Simulation summary

- Hf4ZrS10, As substituting for S (site 3 of 3) in a sheet, 10% As: PBEsol cell length a 6.220 Å, cell length b 17.87 Å, thickness between the outermost atoms 3.164 Å, average distance from the impurity site to the 3 nearest atoms 2.677 Å, ΔA_atom/A_atom -0.868 %